First-principles data

Task: estimate the r²SCAN result for the (100) surface of Sm5NiBi2 [Pbam] (no spin).
Answer: E<sub>surf</sub> 0.80 J m-2

Q: What does r²SCAN+rVV10 give for the (103) surface of Bi2ThO4Te [P4/mmm]?
A: The E<sub>surf</sub> is 0.76 J m-2.

Task: estimate the r²SCAN result for Ba<sub>8</sub>Sn<sub>3</sub>Sb<sub>4</sub>O<sub>24</sub>(221) [Cmmm] (remark: may be polar).
Answer: E<sub>surf</sub> 1.23 J m-2

Q: What does r²SCAN give for the (01-15) surface of ThB2C [R-3m]?
A: The E<sub>surf</sub> is 1.96 J m-2.

Task: estimate the r²SCAN result for the (-311) surface of Zr15WO9N16 [P1].
Answer: E<sub>surf</sub> 1.48 J m-2

Q: What does r²SCAN+rVV10 give for the (0001) surface of SiB5CP5 [P3m1] (remark: may be polar)?
A: The E<sub>surf</sub> is 2.65 J m-2.

Task: estimate the r²SCAN result for the (001) surface of Mn4Sn3 [Pnma].
Answer: E<sub>surf</sub> 0.99 J m-2

Q: What does GGA-PBEsol give for Sc<sub>6</sub>Ta<sub>5</sub>Re<sub>3</sub>N<sub>16</sub>(311) [Amm2]?
A: The E<sub>surf</sub> is 2.49 J m-2.

Q: What does r²SCAN give for Ta<sub>4</sub>PtZn<sub>2</sub>(001) [Cmmm]?
A: The E<sub>surf</sub> is 2.45 J m-2.

Q: What does r²SCAN give for Hf<sub>3</sub>CoSi<sub>3</sub>(10-1) [C2/m]?
A: The E<sub>surf</sub> is 2.33 J m-2.

Task: estimate the r²SCAN result for Sr<sub>2</sub>Th<sub>3</sub>Si<sub>3</sub>C(10-12) [P6<sub>3</sub>/mcm].
Answer: E<sub>surf</sub> 0.93 J m-2

Q: What does r²SCAN give for the (101) surface of IrSiP [Pmn21]?
A: The E<sub>surf</sub> is 1.55 J m-2.

Q: What does r²SCAN+rVV10 give for the (110) surface of TlBa2F5 [Cm]?
A: The E<sub>surf</sub> is 0.47 J m-2.

Task: estimate the r²SCAN+rVV10 result for Sr<sub>4</sub>GeTe<sub>2</sub>(100) [Pbam].
Answer: E<sub>surf</sub> 0.62 J m-2

Q: What does r²SCAN give for the (331) surface of Y2Co2O7 [Fd-3m] (remark: may be polar)?
A: The E<sub>surf</sub> is 1.34 J m-2.

Q: What does r²SCAN give for the (11-1) surface plane of Dy<sub>16</sub>O<sub>23</sub>(O<sub>2</sub>) [P1]?
A: The E<sub>surf</sub> is 1.06 J m-2.

Task: estimate the DFT-LDA result for V<sub>4</sub>RuPt<sub>7</sub>(023) [Cmm2].
Answer: E<sub>surf</sub> 2.49 J m-2

Task: estimate the r²SCAN+rVV10 result for Sr<sub>3</sub>Cl<sub>2</sub>F<sub>4</sub>(100) [Amm2].
Answer: E<sub>surf</sub> 0.60 J m-2

Task: estimate the r²SCAN result for Zn<sub>4</sub>O(SeO<sub>4</sub>)<sub>3</sub>(110) [F-43c].
Answer: E<sub>surf</sub> 0.37 J m-2

Task: estimate the r²SCAN result for the (02-21) surface of MgCdS2 [R32].
Answer: E<sub>surf</sub> 0.36 J m-2

Q: What does r²SCAN give for famatinite Cu<sub>3</sub>SbS<sub>4</sub>(111)?
A: The E<sub>surf</sub> is 0.34 J m-2.

Q: What does r²SCAN give for TaReO<sub>6</sub>(001) [Cmme]?
A: The E<sub>surf</sub> is 0.00 J m-2.

Q: What does r²SCAN give for the (010) surface of Cu2GeSe2S [Imm2]?
A: The E<sub>surf</sub> is 0.29 J m-2.

Task: estimate the r²SCAN+rVV10 result for La<sub>3</sub>CTe(211) [Pm-3m].
Answer: E<sub>surf</sub> 0.75 J m-2